Task: estimate the B2GP-PLYP-D3(BJ)//ωB97X-D3(BJ) result for gaseous ZnMe(hmds) (name: (bis(trimethylsilyl)amido)(methyl)zinc) (remark: not checked against measurements; the ion is at best metastable).
Answer: adiabatic electron affinity -0.16 eV and anion vertical detachment energy 0.99 eV

Task: estimate the B2GP-PLYP-D3(BJ)//ωB97X-D3(BJ) result for gaseous CoI(CO)2 (name: dicarbonyliodocobalt) (remark: not checked against measurements).
Answer: adiabatic electron affinity 1.50 eV

Q: What does B2GP-PLYP-D3(BJ)//ωB97X-D3(BJ) give for gaseous CF3NF2 (name: pentafluoromethylamine) (remark: not checked against measurements)?
A: The adiabatic electron affinity (the anion is much stretched) is 1.74 eV and the anion vertical detachment energy (the anion is much stretched) is 4.15 eV.

Q: What does ωB97M-V//ωB97X-D3(BJ) give for gaseous RuOF3 (name: trifluorooxoruthenium) (remark: not checked against measurements; a ground state's spin is unsure)?
A: The adiabatic electron affinity is 3.70 eV and the anion vertical detachment energy is 4.09 eV.

Q: What does ωB97M-V//ωB97X-D3(BJ) give for gaseous Ge(NCO)3 (name: tris(isocyanato)germanium) (remark: not checked against measurements)?
A: The adiabatic electron affinity is 4.00 eV.

Task: estimate the ωB97M-V//ωB97X-D3(BJ) result for gaseous YH(NHMe) (name: hydrido(methylamido)yttrium) (remark: not checked against measurements).
Answer: adiabatic electron affinity 0.77 eV

Task: estimate the ωB97M-V//ωB97X-D3(BJ) result for gaseous Ni(N2) (name: (dinitrogen)nickel) (remark: not checked against measurements; unsure, as CCSD(T) disagrees; the double hybrid and the other functionals disagree).
Answer: adiabatic electron affinity (the anion is in loosely held pieces) 0.86 eV

Q: What does ωB97M-V//ωB97X-D3(BJ) give for gaseous AlH2(OMe2) (name: (dimethyl ether)dihydridoaluminium) (remark: not checked against measurements)?
A: The adiabatic electron affinity (the anion is in loosely held pieces) is 0.56 eV.

Task: estimate the CCSD(T)//ωB97X-D3(BJ) result for gaseous GeHMe2Cl (name: chlorodimethylgermane) (remark: not checked against measurements; the ion is at best metastable; a dipole-bound anion wouldn't show in this basis).
Answer: adiabatic electron affinity -0.26 eV

Task: estimate the CCSD(T)//ωB97X-D3(BJ) result for gaseous SOCl (name: chlorooxosulfur) (remark: a ground state's spin is unsure).
Answer: adiabatic electron affinity 1.86 eV

Task: estimate the B2GP-PLYP-D3(BJ)//ωB97X-D3(BJ) result for gaseous Ni(OAc) (name: (acetato)nickel) (remark: not checked against measurements; a ground state's spin is unsure).
Answer: adiabatic electron affinity 0.78 eV and anion vertical detachment energy 1.28 eV

Q: What does PBE0-D3(BJ)//ωB97X-D3(BJ) give for gaseous Ir(MeCp)(C2H4)2 (name: bis(ethylene)(methylcyclopentadienyl)iridium) (remark: not checked against measurements; the ion is at best metastable)?
A: The adiabatic electron affinity is -0.58 eV and the anion vertical detachment energy is 0.35 eV.

Q: What does ωB97M-V//ωB97X-D3(BJ) give for gaseous CH3NCH2CH2CH3 (remark: not checked against measurements)?
A: The adiabatic electron affinity is 0.61 eV.

Task: estimate the PBE0-D3(BJ)//ωB97X-D3(BJ) result for gaseous In(C5Me5)Me (name: methyl(pentamethylcyclopentadienyl)indium) (remark: not checked against measurements; a structure keeps a stray imaginary mode).
Answer: adiabatic electron affinity (the anion is rearranged) 1.57 eV and anion vertical detachment energy (the anion is rearranged) 2.17 eV

Q: What does ωB97M-V//ωB97X-D3(BJ) give for gaseous SnMe3(OMe) (name: methoxotrimethyltin) (remark: not checked against measurements; the ion is at best metastable)?
A: The adiabatic electron affinity is -0.35 eV and the anion vertical detachment energy is 1.32 eV.

Q: What does ωB97M-V//ωB97X-D3(BJ) give for gaseous CF3CFICF2 (remark: not checked against measurements)?
A: The adiabatic electron affinity (the anion is in loosely held pieces) is 3.60 eV.

Task: estimate the CCSD(T)//ωB97X-D3(BJ) result for gaseous Si(NHMe) (name: (methylamido)silicon) (remark: not checked against measurements; a ground state's spin is unsure; the ion is at best metastable).
Answer: adiabatic electron affinity 0.05 eV and anion vertical detachment energy 0.29 eV

Q: What does B2GP-PLYP-D3(BJ)//ωB97X-D3(BJ) give for gaseous Mn(CO)4 (name: tetracarbonylmanganese) (remark: not checked against measurements; the double hybrid and the other functionals disagree; a ground state's spin is unsure; spin-contaminated)?
A: The adiabatic electron affinity is 3.55 eV.

Q: What does r2SCAN-D4//ωB97X-D3(BJ) give for gaseous acac (name: the neutral radical of the acetylacetonato ligand) (remark: this method's mean absolute error is over its lab check's limit)?
A: The adiabatic electron affinity is 2.71 eV.

Task: estimate the ωB97M-V//ωB97X-D3(BJ) result for gaseous WCl4(SH) (name: tetrachloro(sulfanyl)tungsten) (remark: not checked against measurements).
Answer: adiabatic electron affinity 3.40 eV

Q: What does B2GP-PLYP-D3(BJ)//ωB97X-D3(BJ) give for gaseous TiCpBr (name: bromo(cyclopentadienyl)titanium) (remark: not checked against measurements; a ground state's spin is unsure)?
A: The adiabatic electron affinity is 0.58 eV and the anion vertical detachment energy is 0.62 eV.

Q: What does B2GP-PLYP-D3(BJ)//ωB97X-D3(BJ) give for gaseous SO2Cl (name: chlorodioxosulfur)?
A: The adiabatic electron affinity is 4.15 eV.

Q: What does B2GP-PLYP-D3(BJ)//ωB97X-D3(BJ) give for gaseous Hacac (name: acetylacetone (enol)) (remark: more diffuse functions might bind the anion more; the ion is at best metastable; a dipole-bound anion wouldn't show in this basis)?
A: The adiabatic electron affinity is -0.22 eV.

Q: What does ωB97M-V//ωB97X-D3(BJ) give for gaseous ZrCl2(O2CH) (name: dichloro(formato)zirconium) (remark: not checked against measurements; a ground state's spin is unsure; spin-contaminated)?
A: The adiabatic electron affinity is 1.10 eV.

Task: estimate the PBE0-D3(BJ)//ωB97X-D3(BJ) result for gaseous Hf(SiH3)(OMe)3 (name: trimethoxo(silyl)hafnium) (remark: not checked against measurements; the ion is at best metastable; a dipole-bound anion wouldn't show in this basis).
Answer: adiabatic electron affinity -0.16 eV

Q: What does B2GP-PLYP-D3(BJ)//ωB97X-D3(BJ) give for gaseous RuCpCl (name: chloro(cyclopentadienyl)ruthenium) (remark: not checked against measurements; a ground state's spin is unsure)?
A: The adiabatic electron affinity is 0.74 eV and the anion vertical detachment energy is 0.89 eV.

Q: What does ωB97M-V//ωB97X-D3(BJ) give for gaseous MnO2Cl (name: chlorodioxomanganese) (remark: not checked against measurements; unsure, as CCSD(T) disagrees; the double hybrid and the other functionals disagree; a ground state's spin is unsure)?
A: The adiabatic electron affinity is 3.62 eV.

Q: What does B2GP-PLYP-D3(BJ)//ωB97X-D3(BJ) give for gaseous Ti(NH2)2(NMe2) (name: diamido(dimethylamido)titanium) (remark: not checked against measurements; a ground state's spin is unsure; the ion is at best metastable)?
A: The adiabatic electron affinity is -0.20 eV and the anion vertical detachment energy is 0.12 eV.

Q: What does ωB97M-V//ωB97X-D3(BJ) give for gaseous YMeCl (name: chloro(methyl)yttrium) (remark: not checked against measurements)?
A: The adiabatic electron affinity is 1.19 eV.

Task: estimate the ωB97M-V//ωB97X-D3(BJ) result for gaseous HfF3(SMe2) (name: (dimethyl sulfide)trifluorohafnium) (remark: not checked against measurements).
Answer: adiabatic electron affinity (the anion is in loosely held pieces) 0.83 eV

Task: estimate the ωB97M-V//ωB97X-D3(BJ) result for gaseous InMe2(NCMe) (name: (acetonitrile)dimethylindium) (remark: not checked against measurements).
Answer: adiabatic electron affinity (the anion is in loosely held pieces) 1.30 eV

Q: What does PBE0-D3(BJ)//ωB97X-D3(BJ) give for gaseous FeO(OH)2 (name: dihydroxooxoiron) (remark: not checked against measurements; the double hybrid and the other functionals disagree)?
A: The adiabatic electron affinity is 2.59 eV.